Ta at the Σ11 [1-10] symmetric tilt grain boundary with (113) boundary plane in fcc Ir, 1.17 solute atoms per nm² by DFT-r2SCAN (remark: this method missed its lab check) => segregation energy at the most stable site, relative to the most stable site in bulk Ir (negative = bound) -0.07 eV